AuCrTe4 [P2/m] by r²SCAN+rVV10 → magnetic moment per atom 0.00 μB/atom
V4CrAl3 [Pmmm] by r2SCAN → magnetic moment per atom 0.00 μB/atom